Computed values

Calculations on an O atom (neighbours Ga at 1.93 Å (which has 4 O), Zn at 1.96 Å (3 O), In at 2.13 Å (5 O), In at 2.48 Å (5 O); 2.03 Å from the defect) at an O vacancy (charge +2; the missing O was bonded to 2 In and 1 Zn; nearest metals In at 1.9 Å, In at 2.3 Å, Zn at 2.4 Å, Ga at 3.4 Å and Ga at 3.5 Å) in InGaZnO4 with an amorphous structure (broadened by 1 eV, energy scale aligned to the experimental peak of ZnO) with r²SCAN with half a core hole (remark: not checked against measurements; a learned potential made the glass; includes a lasting rearrangement of the glass) yield an O K-edge σ_abs at peak 1 of 2 of 1.03 Mb and a σ_abs at O K-edge peak 2 of 2 of 1.12 Mb.
Calculations on an O atom (neighbours In at 2.12 Å (which has 6 O), In at 2.15 Å (5 O), In at 2.27 Å (6 O), In at 2.29 Å (6 O)) in In-Ga-Zn oxide (amorphous, 5:1:3 metal atomic ratio) (defect-free, melt-quenched sample 4, broadened by 1 eV, energy scale aligned to the experimental peak of ZnO) with r²SCAN with a full core hole (remark: not checked against measurements; a learned potential made the glass) yield an O K-edge σ_abs at peak 1 of 2 of 1.13 Mb and a σ_abs at O K-edge peak 2 of 2 of 0.79 Mb.
With LAK with a full core hole on r²SCAN geometries, we obtain for an O atom (of a hydroxyl; neighbours Ga at 2.01 Å (which has 5 O), Ga at 2.07 Å (5 O); H at 0.974 Å; 0.97 Å from the defect) at interstitial H (charge +1; as a hydroxyl; nearest metals Ga at 2.5 Å, Ga at 2.6 Å, Ga at 2.6 Å, Ga at 3.2 Å and Ga at 3.3 Å) in Ga2O3 with an amorphous structure (broadened by 1 eV, energy scale aligned to the experimental peak of ZnO) (remark: not checked against measurements; a learned potential made the glass) an O K-edge σ_abs at peak 1 of 3 of 1.90 Mb, a σ_abs at O K-edge peak 2 of 3 of 0.61 Mb and a maximum cross-section of the 3rd of 3 peaks in the O K-edge absorption spectrum of 0.51 Mb.
Calculations on an O atom (neighbours Ga at 1.87 Å (which has 4 O), Ga at 2.01 Å (5 O), Zn at 2.06 Å (4 O), Zn at 2.08 Å (4 O)) in In-Ga-Zn oxide (amorphous, 1:1:4 metal atomic ratio) (defect-free, melt-quenched sample 2, broadened by 1 eV, energy scale aligned to the experimental peak of ZnO) with LAK with a full core hole on r²SCAN geometries (remark: not checked against measurements; a learned potential made the glass) yield an O K-edge σ_abs at peak 1 of 2 of 1.22 Mb and a σ_abs at O K-edge peak 2 of 2 of 1.19 Mb.
Calculations on an O atom (neighbours Zn at 1.99 Å (which has 4 O), In at 2.12 Å (5 O), In at 2.16 Å (5 O)) in In-Ga-Zn oxide (amorphous, 5:1:6 metal atomic ratio) (defect-free, melt-quenched sample 2, broadened by 1 eV, energy scale aligned to the experimental peak of ZnO) with r²SCAN with a full core hole (remark: not checked against measurements; a learned potential made the glass) yield an O K-edge σ_abs at peak 1 of 4 of 0.97 Mb, a σ_abs at O K-edge peak 2 of 4 of 0.66 Mb, a maximum cross-section of the 3rd of 4 peaks in the O K-edge absorption spectrum of 0.68 Mb and an oxygen K-edge X-ray absorption cross section at peak 4 of 4 of 0.46 Mb.
With LAK with a full core hole on r²SCAN geometries, we obtain for an O atom (neighbours Ga at 1.83 Å (which has 4 O), Ga at 1.89 Å (4 O), Zn at 1.92 Å (4 O); 2.41 Å from the defect) at an O vacancy (charge 0; the missing O was bonded to 3 Ga; nearest metals Ga at 1.5 Å, Ga at 1.7 Å, Ga at 2.6 Å, Ga at 3.4 Å and Zn at 3.4 Å) in In-Ga-Zn oxide (amorphous, 1:2:1 metal atomic ratio) (broadened by 1 eV, energy scale aligned to the experimental peak of ZnO) (remark: not checked against measurements; a learned potential made the glass) an O K-edge σ_abs at peak 1 of 3 of 1.30 Mb, a σ_abs at O K-edge peak 2 of 3 of 0.67 Mb and a maximum cross-section of the 3rd of 3 peaks in the O K-edge absorption spectrum of 0.39 Mb.